Computed values

We ran RPBE on Mn diffusion along the Σ13 (510)[001] symmetric tilt grain boundary in fcc Cu (remark: the same calculation in r2SCAN missed its lab check) and found that its segregation energy from the energetically most favorable site in bulk copper (negative if exothermic) is -0.39 eV.